Task: estimate the PET-OMat-S (machine-learned potential) result for MnFeCo3Pd3 [R-3m].
Answer: ΔH_f 0.02 eV atom⁻¹

Task: estimate the DFT-PBE result for Zn3MgTe4 [Pmm2].
Answer: ΔH_f -0.56 eV atom⁻¹

Task: estimate the DFT-PBE result for Pb2SSe [P3m1] (remark: doubtful).
Answer: ΔH_f -0.47 eV atom⁻¹

Task: estimate the PET-OMat-S (machine-learned potential) result for GaAlNSb [Pmm2].
Answer: ΔH_f -0.16 eV atom⁻¹

Q: What does PET-OMat-S (machine-learned potential) give for ZrTi2HfN4 [P2/m]?
A: The ΔH_f is -1.77 eV atom⁻¹.

Task: estimate the DFT-PBE result for Sc6BN7 [C2/m] (remark: doubtful: it includes the strain energy of another functional's geometry).
Answer: ΔH_f -1.57 eV atom⁻¹

Task: estimate the optB88-vdW result for Ga10Ni2ScY [Pmmm].
Answer: ΔH_f -0.42 eV atom⁻¹

Task: estimate the revPBE result for spinel manganese gallate (remark: doubtful: it includes the strain energy of another functional's geometry).
Answer: ΔH_f -1.68 eV atom⁻¹

Task: estimate the DFT (LDA) result for MoTaSe4 [P2/m].
Answer: ΔH_f -0.63 eV atom⁻¹

Q: What does DFT-PBE give for FeWB [Pnma]?
A: The ΔH_f is -0.38 eV atom⁻¹.

Q: What does PBE+D3(BJ) give for Cd3SeTe2 [P3m1]?
A: The ΔH_f is -0.40 eV atom⁻¹.

Task: estimate the WC result for cubic Mn3Ga [Fm-3m] (spins ferromagnetic).
Answer: ΔH_f 0.00 eV atom⁻¹